DFT results

| crystal | symmetry | case | theory | remark | isotropic hyperfine constant a(²⁹Si) [MHz] | axial spin-dipolar term b of the ²⁹Si A-tensor (A∥ = a_iso + 2b) [MHz] |
|---|---|---|---|---|---|---|
| 4H-SiC | No. 186 | sulfur–nitrogen complex (S_C–Nᵢ), 4H polytype, charge 0, spin 1/2, on the hexagonal site of C, about C1 symmetry, nucleus: Si with 4 C at 1.88 to 1.89 Å and 1 Si at 2.63 Å, 2.63 Å from the atom with the most spin | PBEsol on HSE06 geometries | this charge is never the stable one; the isotropic part lacks core polarization | 1.94 | -2.27 |